Calculated properties

unsupported (110) nanosheet comprising 8 cationic layers of t-HfO₂ (P42/nmc), indexing cell: 3.6 × 3.6 × 5.2 Å, surface substitution: O → 2 F, count on each face: 2 per 26 Å² cell
functional: r2SCAN on r2SCAN+rVV10 geometries
remark: not checked against measurements; it may have no barrier to the lower form; only metastable
specific surface energy (mean of both faces, relative to the crystal and free HF and H2O at 0 K): -1.65 J m⁻²
relative energy ΔE with the bulk m-phase (P21/c) and isolated HF and H₂O at 0 K as reference states: -188.1 meV per cation
ΔE per O → 2 F exchange vs. the bare slab (HF in, H₂O out, negative if favorable): -2.850 eV
unsigned vacuum potential jump ΔV_vac between opposite faces: 0.03 eV